copper (Cu) (#225), Rh on Cu's site at the extrinsic stacking fault on (111) by r²SCAN -> Q_Bader(Rh), site nearest the fault plane -0.42 e, shortest interatomic distance from Rh at the site adjacent to the fault plane (closest site) 2.555 Å, Q_Bader(Rh), far from the fault -0.42 e, d_NN(Rh) far from the fault 2.556 Å, relaxation volume far from the fault 3.0 Å3
bare Rh(111) slab, surface Rh atom (bonded to 9 Rh, and to O of the adsorbate; 0.1 Å above the adsorbate-free surface's top heavy atom; one of 2 alike) beside intact adsorbed MoO2Cl2, at a coverage of 1.01/nm² by r2SCAN on r2SCAN+rVV10 geometries (remark: at best metastable, as a reacted form is lower) -> atoms-in-molecules (AIM) charge on Rh in the ground state 0.10 e, Bader charge on Rh in the core-hole state, including the charge of the hole -0.03 e